Calculated properties

Compound & Space group & Functional & Result \\
\hline
monoclinic HgCu2Br6 & C2/c & r²SCAN+U+rVV10 & electrons per atom (filled shells, Cu 3d) 9.5; band centre from the valence band top (filled shells, Cu 3d) -3.35 eV; electrons per atom (filled shells, Hg 5d) 10; band centre from the valence band top (filled shells, Hg 5d) -5.81 eV; electrons per atom (filled shells, Br 4p) 5.4; band centre from the valence band top (filled shells, Br 4p) -1.85 eV \\
orthorhombic InAuCu3 & Imma & r²SCAN & electrons per atom (filled shells, In 5p) 2.7; band centre from the Fermi level (filled shells, In 5p) -3.86 eV \\
cubic Ga2Pt6La3 & Im-3m & r²SCAN & electrons per atom (filled shells, Ga 4s) 1.2; band centre from the Fermi level (filled shells, Ga 4s) -7.44 eV; electrons per atom (filled shells, Ga 4p) 2.2; band centre from the Fermi level (filled shells, Ga 4p) -3.65 eV \\
monoclinic Ga2RhCoLa & P21/m & r²SCAN & electrons per atom (filled shells, La 5d) 2.1; band centre from the Fermi level (filled shells, La 5d) -2.72 eV; electrons per atom (filled shells, La 4f) 0.2; band centre from the Fermi level (filled shells, La 4f) -1.79 eV; electrons per atom (filled shells, Co 3d) 7.9; band centre from the Fermi level (filled shells, Co 3d) -1.85 eV \\
triclinic InAsSe3S & P1 & r²SCAN+rVV10 & electrons per atom (filled shells, In 5s) 1.0; band centre from the valence band top (filled shells, In 5s) -5.99 eV; electrons per atom (filled shells, In 5p) 1.6; electrons per atom (filled shells, As 4s) 1.5; band centre from the valence band top (filled shells, As 4s) -12.44 eV; electrons per atom (filled shells, As 4p) 2.9 \\
NH4TiOF3 & Pma2 & r²SCAN+rVV10 & electrons per atom (filled shells, O 2p) 4.9; band centre from the valence band top (filled shells, O 2p) -1.00 eV; electrons per atom (filled shells, F 2p) 5.6; band centre from the valence band top (filled shells, F 2p) -2.98 eV \\
Na3Tl3PdO8 & R-3m & r²SCAN & electrons per atom (filled shells, Tl 6s) 0.8; band centre from the valence band top (filled shells, Tl 6s) -5.15 eV; electrons per atom (filled shells, Tl 6p) 0.7; band centre from the valence band top (filled shells, Tl 6p) -2.99 eV; electrons per atom (filled shells, Pd 4d) 7.9; band centre from the valence band top (filled shells, Pd 4d) -3.42 eV \\
monoclinic HgAt2O6 & P21 & r²SCAN & electrons per atom (filled shells, Hg 5d) 9.9; band centre from the valence band top (filled shells, Hg 5d) -4.65 eV; electrons per atom (filled shells, At 6p) 2.0; band centre from the valence band top (filled shells, At 6p) -5.09 eV; electrons per atom (filled shells, O 2p) 4.9; band centre from the valence band top (filled shells, O 2p) -2.39 eV \\
Ag4Au8Ga & Pmm2 & r²SCAN & electrons per atom (filled shells, Ag 4d) 9.9; band centre from the Fermi level (filled shells, Ag 4d) -4.52 eV; electrons per atom (filled shells, Au 5d) 9.7; band centre from the Fermi level (filled shells, Au 5d) -4.44 eV; electrons per atom (filled shells, Ga 4s) 1.5; band centre from the Fermi level (filled shells, Ga 4s) -6.26 eV \\
monoclinic TlRuMgTh2 & P21/m & r²SCAN & electrons per atom (filled shells, Th 6d) 2.8; band centre from the Fermi level (filled shells, Th 6d) -2.13 eV; electrons per atom (filled shells, Th 5f) 0.5; band centre from the Fermi level (filled shells, Th 5f) -1.71 eV; electrons per atom (filled shells, Ru 4d) 7.3; band centre from the Fermi level (filled shells, Ru 4d) -2.53 eV \\
rhombohedral PaAc2KSe6 & R3 & r²SCAN+rVV10 & electrons per atom (filled shells, Pa 5f) 1.7; band centre from the valence band top (filled shells, Pa 5f) -0.71 eV; electrons per atom (filled shells, Se 4p) 4.5; band centre from the valence band top (filled shells, Se 4p) -1.24 eV \\
tetragonal Zn5LaCa4 & P4/mmm & r²SCAN & electrons per atom (filled shells, La 5d) 2.9; band centre from the Fermi level (filled shells, La 5d) -1.54 eV; electrons per atom (filled shells, La 4f) 0.2; band centre from the Fermi level (filled shells, La 4f) -0.87 eV; electrons per atom (filled shells, Zn 3d) 10; band centre from the Fermi level (filled shells, Zn 3d) -7.17 eV \\
tetragonal BeCr2B2 & P4/mbm & r²SCAN & electrons per atom (filled shells, Cr 3d) 5.1; band centre from the Fermi level (filled shells, Cr 3d) -2.72 eV; electrons per atom (filled shells, B 2p) 2.5; band centre from the Fermi level (filled shells, B 2p) -4.83 eV \\
tetragonal Bi2Pd7Y & I4/mmm & r²SCAN & electrons per atom (filled shells, Y 4d) 2.0; band centre from the Fermi level (filled shells, Y 4d) -3.00 eV; electrons per atom (filled shells, Pd 4d) 9.4; band centre from the Fermi level (filled shells, Pd 4d) -2.92 eV; electrons per atom (filled shells, Bi 6s) 1.7; band centre from the Fermi level (filled shells, Bi 6s) -11.48 eV \\
monoclinic ZrS3 & P21/m & r²SCAN+rVV10 & electrons per atom (filled shells, Zr 4d) 2.7; electrons per atom (filled shells, S 3p) 4.4; band centre from the valence band top (filled shells, S 3p) -2.75 eV \\
TiNF & Pmmn & r²SCAN+rVV10 & electrons per atom (filled shells, Ti 3d) 2.0; band centre from the valence band top (filled shells, Ti 3d) -4.23 eV; electrons per atom (filled shells, N 2p) 4.1; band centre from the valence band top (filled shells, N 2p) -3.31 eV; electrons per atom (filled shells, F 2p) 5.6; band centre from the valence band top (filled shells, F 2p) -5.58 eV \\